According to spin-polarised G0W0@HSE06, GeV2O4 (#227) (start: HSE06) has a height of the lowest empty d state above the conduction band bottom from one-shot GW on top of HSE06 of 0.96 eV.
At the r2SCAN level, SnCuCaS2 (#6) shows an E_f of -1.14 eV/atom.
According to r2SCAN, Sc2Ti3N6 (C2/m) has a volume of 11.0 A^3/atom.
According to r2SCAN, WNbInN4 (#5) has a volume of 12.5 A^3/atom.